DFT results

r²SCAN on HSE06 geometries gives an In–Zr defect pair (In(Hf)–Zr(Hf)) in monoclinic hafnia (charge +1, spin 1, about C1 symmetry, nucleus: O with 1 Zr at 2.15 Å, 1 In at 2.20 Å and 1 Hf at 2.28 Å, with the most spin) a quadrupole coupling eQVzz/h of ¹⁷O of -11.1 MHz and a net spin on the atom (in its Voronoi cell) of 0.701 electrons.
HSE06 gives a Cu–In defect pair (Cu(Zn)–In(Zn)) in wurtzite zinc oxide (P63mc) (charge +1, spin 1/2, about C1 symmetry, nucleus: O with 1 Cu at 1.91 Å and 3 Zn at 1.95 to 2.01 Å, 1.91 Å from the atom with the most spin) (remark: the sign means little, as η is near 1) a quadrupole coupling eQVzz/h of ¹⁷O of -0.78 MHz and a field-gradient asymmetry η of 0.91.